Task: estimate the PET-OMAD-S+D3(BJ) (machine-learned potential) result for Sc₄Rh₅In (P4/mmm, no. 123).
Answer: shear modulus (Hill average) 58.96 GPa, Young's modulus (Hill average) 157.4 GPa, elastic constant C11 208.4 GPa, elastic constant C12 140.2 GPa, elastic constant C13 126.5 GPa and elastic constant C33 224.6 GPa

Q: What does DFT (PBEsol) give for a (100)-cut slab of BaRhPdSb₂ (around 9 Å in thickness, indices relative to the ordered structure's axes, outermost Rh exchanged for Ni)?
A: The mean distance to the nearest neighbour is 2.708 Å, the height between the outermost atoms is 7.241 Å and the distance from a replaced site to the nearest atom of the rest of the film is 2.473 Å.

Q: What does DFT-LDA give for TaSiTe (P4/nmm)?
A: The density of states within about 0.2 eV of the Fermi level is 0.444 states/eV per atom.

Task: estimate the DFT (r2SCAN) result for ordered Pt₃Al₀.₇₅Ga₀.₂₅ (P4̄2m, no. 111).
Answer: computed band gap 0.00 eV

Q: What does optB88-vdW give for a (001)-oriented surface of CaIrGa₄ (Pmma, no. 51) (film thickness 20.7 Å)?
A: The work function is 3.44 eV.

Q: What does hybrid DFT (HSE06) give for a (100)-oriented surface of GdPt₂Ge₂ (P4/nmm, no. 129) (film thickness 4.3 Å)?
A: The work function is 3.94 eV.

Task: estimate the DFT (r2SCAN) result for a neutral Mg vacancy (site 2 of 3) in Mg3S2Se (Cc) (72-atom cell, from the pure elements).
Answer: formation energy 6.44 eV

Task: estimate the BEEF-vdW result for U₄Pd₃PtAu₁₆ (P4̄3m, no. 215) (remark: doubtful: it includes the strain energy of another functional's geometry).
Answer: formation energy -0.14 eV/atom

Task: estimate the DFT (r2SCAN) result for the (11-20) surface of Zr2Ni3Sn2 (R3m) (8.7 Å film).
Answer: work function 4.12 eV

Task: estimate the DFT (PBEsol) result for SnGaF₅ (C2/c, no. 15).
Answer: formation energy -2.45 eV/atom

Q: What does DFT-LDA give for fluorine on the oxygen site (F_O) (site 8 of 8) in HfNbTi₂O₈ (Pmm2, no. 25) (substituted fraction x = 1/16) (remark: doubtful: it includes the strain energy of another functional's geometry)?
A: The substitution energy is 0.15 eV.

Task: estimate the MACE-MPA-0 (machine-learned potential) result for the neutral magnesium vacancy (V_Mg) in MgGa₂SnN₄ (Pm, no. 6) (32 atoms per supercell, pure elements as reference).
Answer: formation energy 5.87 eV

Q: What does vdW-DF-C09 give for a neutral gold-on-vanadium antisite (Au_V) in Ti₅VAu₂ (P4̄m2, no. 115) (32 atoms per supercell)?
A: The density of states within about 0.4 eV of the Fermi level is 1.047 states/eV per atom.

Q: What does DFT (r2SCAN) give for the neutral palladium vacancy (V_Pd) (5-fold site) in Ba₂CaPd₃Bi₄ (P4̄m2, no. 115) (30 atoms per supercell)?
A: The mean outward shift of the defect site's first shell of neighbours is -0.021 Å and the largest shift of a host atom is 0.090 Å.

Task: estimate the r2SCAN+rVV10 result for antimony on the tellurium site (Sb_Te) (site 5 of 5) in ordered ZnSe₀.₃₇₅Te₀.₆₂₅ (P3m1, no. 156) (substituted fraction x = 1/15).
Answer: computed gap between filled and empty levels 0.000 eV

Task: estimate the r2SCAN+SOC result for gold on the silver site (Au_Ag) in AgIn (P6/mmm, no. 191) (substituted fraction x = 1/18) (remark: doubtful: it includes the strain energy of another functional's geometry).
Answer: substitution energy -0.42 eV

Task: estimate the optB88-vdW result for rhenium on the germanium site (Re_Ge) in GeS₂ (P4₂/nmc, no. 137) (substituted fraction x = 1/8) (remark: doubtful: the moment doesn't fit the electron count, so bands are partly filled on this k-mesh).
Answer: net spin moment of the cell 0.702 μB and largest spin moment on one atom 0.334 μB

Q: What does DFT (r2SCAN) give for an atomically thin sheet of ordered W₀.₅Mo₀.₅S₁.₅Se₀.₅ (remark: doubtful)?
A: The electron affinity is 4.29 eV.

Q: What does PET-MAD-S 1.6 (machine-learned potential) give for Mo₂Zn (P3̄m1, no. 164)?
A: The shear modulus (Hill average) is 97.08 GPa, the Young's modulus (Hill average) is 251.7 GPa, the elastic constant C11 is 353.5 GPa, the elastic constant C12 is 166.8 GPa, the elastic constant C13 is 126.5 GPa and the elastic constant C33 is 316.2 GPa.

Task: estimate the DFT (PBEsol) result for the (110) surface of K3In2Br5 (I4/mmm) (13.0 Å film).
Answer: surface energy 0.09 J/m2

Task: estimate the MACE-MPA-0 (machine-learned potential) result for a (010)-oriented surface of MgPb₃S₃Se (Cm, no. 8) (film thickness 10.2 Å).
Answer: surface energy 0.29 J/m2

Task: estimate the rev-vdW-DF2 result for Cd substituting for V in V2Cl3Br3 (P-62m) (1 in 6).
Answer: substitution energy 1.38 eV

Task: estimate the DFT (r2SCAN) result for a neutral C vacancy (next to 3 Nb and 3 W) in Nb2WAlC2 (P63mc) (48-atom cell).
Answer: density of states within about 0.4 eV of the Fermi level 0.356 states/eV per atom

Task: estimate the PBEsol+D3(BJ) result for cadmium on the aluminum site (Cd_Al) (site 2 of 5) in ordered Ga₀.₃₇₅Al₀.₆₂₅As (Pm, no. 6) (substituted fraction x = 1/10) (remark: doubtful: it includes the strain energy of another functional's geometry).
Answer: substitution energy 1.52 eV

Q: What does hybrid DFT (HSE06) give for indium on the titanium site (In_Ti) in Ti₂GaN MAX phase (substituted fraction x = 1/16)?
A: The substitution energy is 4.20 eV.

Task: estimate the DFT (r2SCAN) result for ordered Sr₀.₅Ca₀.₅CuO₂ (I4/mmm, no. 139).
Answer: bulk modulus 128 GPa

Task: estimate the hybrid DFT (HSE06) result for Ru₆Cu₂IrCo₆ (Cm, no. 8) (remark: not the ground state; doubtful: it includes the strain energy of another functional's geometry).
Answer: formation energy 0.16 eV/atom

Task: estimate the DFT-LDA result for a sheet of AlPS4 (C2/m) (2 layers).
Answer: electron affinity 4.24 eV

Q: What does r2SCAN0 give for Bi₃SbSe₂Te₄ (Pm, no. 6) (remark: doubtful: it includes the strain energy of another functional's geometry)?
A: The energy of mixing from Sb2SeTe2 and Bi2SeTe2 in the R-3m structure is 0.781 meV/atom.

Task: estimate the DFT (r2SCAN) result for the (110) surface of CoPt5Ni4 (P4/mmm) (5.7 Å film).
Answer: surface energy 2.26 J/m2

Task: estimate the EAM (force field) result for MgAg₄Al₂ (R3̄m, no. 166) (remark: doubtful: it relaxed to a cell whose proportions differ from the given one's by over 8%).
Answer: lowest optical phonon at the zone centre (negative if imaginary) 74.87 cm⁻¹

Task: estimate the MACE-MPA-0 (machine-learned potential) result for a neutral native rubidium interstitial (Rbᵢ) in Rb₂GeAs₂ (Ibam, no. 72) (30 atoms per supercell, pure elements as reference).
Answer: formation energy 0.65 eV